Simulation summary

LAK predicts that Rh5PtAl6 [Cmmm] has a DOS near E$_F$ (about ±0.4 eV) of 0.301 states/eV per atom.

HSE12 predicts that substitutional Mo on the vanadium site (Mo$_{\mathrm{V}}$) (next to 1 Rh and 13 V) in tetragonal Rh1 V7 [I4/mmm] (substituted fraction x = 1/28) has a DOS near E$_F$ (about ±0.4 eV) of 0.611 states/eV per atom.

DFT (r2SCAN) predicts that a trigonal In2 La2 Ni1 Pt3(11-20) slab [P3m1] (11.4 Å thick) has a work function φ of 3.41 eV.

hybrid DFT (HSE06) gives a hexagonal ordered Ba$_{0.75}$Sr$_{0.25}$(11-20) slab [P-6m2] (8.6 Å thick) a calculated energy band gap of 0.00 eV.